| Crystal | Space group | Case | Functional | Atomic volume [Å³/atom] |
|---|---|---|---|---|
| W$_{6}$Ag | Fmmm | (100) plane strained biaxially by -0.8% | EAM (force field) | 16.1 |
| Pt5InP | P4/mmm | - | DFT (PBE) | 16.1 |